DFT results

HSE06 + Boltzmann transport with a constant mean free path gives orthorhombic TaIr [Pmma] (r2SCAN-relaxed structure, b < c < a) (remark: not checked against measurements) a transverse orbital magnetoresistance Δρ/ρ (averaged over three axes, with field times mean free path at 100 T nm) of 2.2 %, a transverse orbital magnetoresistance Δρ/ρ (averaged over three axes, with field times mean free path at 1000 T nm) of 39 %, a longitudinal orbital magnetoresistance Δρ/ρ (averaged over three axes, with field times mean free path at 100 T nm) of 0.38 % and a longitudinal orbital magnetoresistance Δρ/ρ (averaged over three axes, with field times mean free path at 1000 T nm) of 6.6 %.

HSE06 + Boltzmann transport with a constant mean free path gives SrRh2P2 [I4/mmm] (r2SCAN structure) (remark: the same calculation in r2SCAN missed its lab check; the mean Hall coefficient's sign depends on the scattering that is assumed) an ordinary weak-field Hall coefficient at 295 K (negative if electron-like) (field along a) of 0.251 ×10⁻¹⁰ m³/C, an ordinary weak-field Hall coefficient at 295 K (negative if electron-like) (field along c) of -1.69 ×10⁻¹⁰ m³/C and an ordinary weak-field Hall coefficient at 295 K (negative if electron-like) (averaged over directions) of -0.395 ×10⁻¹⁰ m³/C.

RPBE-D3//r2SCAN+rVV10 gives O₃(ads) on β-Si₃N₄(0001), surface termination 6.0 NH₂/nm² + 6.0 NH/nm² (coverage 0.67 per nm², reacted: split into O2 (on Si) and NOH2 (with NH2 from the surface, unbound), 1 O-O bond opened) (remark: not checked against measurements; other products may be lower) a reactive adsorption energy from the gas (negative if exothermic) of -1.27 eV.

HSE06 hybrid DFT predicts that a Hf-for-Al substitution (Hf(Al)) in α-aluminium oxide (charge 0, spin 1/2, about C3 symmetry, nucleus: Hf with 6 O at 2.02 to 2.17 Å, part of the defect and with the most spin) has a net spin on the atom (in its Voronoi cell) of 0.618 electrons, a net s spin on the atom (in its PAW sphere) of 0.007 electrons, a net p spin on the atom (in its PAW sphere) of 0.008 electrons and a net d spin on the atom (in its PAW sphere) of 0.543 electrons.

harmonic transition-state theory on optB88-vdW//rev-vdW-DF2 predicts that the reaction MoO2(NH)Br* → MoO2(HBr)N* on Mo/N-terminated β-Mo2N(001) (remark: the same calculation in rev-vdW-DF2 missed its lab check on barriers; the program warned about an electronic state; a reactant or product has no intact minimum) has a log10 of the forward rate constant in s⁻¹ (200 °C) of -10.8, a log10 of the forward rate constant in s⁻¹ (300 °C) of -6.5 and a log10 of the forward rate constant in s⁻¹ (400 °C) of -3.5.

rev-vdW-DF2 gives substitutional Zn at a site 4.6 Å below the W(100) surface a height of Zn above the clean surface's top atoms of -4.66 Å, a displacement of Zn from the lattice site of 0.02 Å, a distance from Zn to the nearest W of 2.75 Å, a Bader charge of Zn of -0.03 e and a largest displacement of a host atom of 0.07 Å.

ωB97M-V/SMD//B3LYP-D4 with no outer waters gives the aqueous [Ir(NH₂OH)(H₂O)₅]³⁺ ion (octahedral, singlet, ligand bound by 1 amine N, protonated at O on N; ligand, in any protonation state: hydroxylamine) a HOMO energy of -10.647 eV, a LUMO energy (may be a diffuse state) of 0.290 eV, a continuum solvation energy of -1932.2 kJ/mol and a dipole moment (about the center of mass) of 2.27 D.

ωB97M-V//ωB97X-D3(BJ) gives gaseous Ru(CO)2(NH3) (name: amminedicarbonylruthenium) (remark: not checked against measurements) a vertical ionization energy of 6.61 eV, a vertical electron affinity of 0.31 eV, an adiabatic electron affinity of 0.46 eV and an anion vertical detachment energy of 0.57 eV.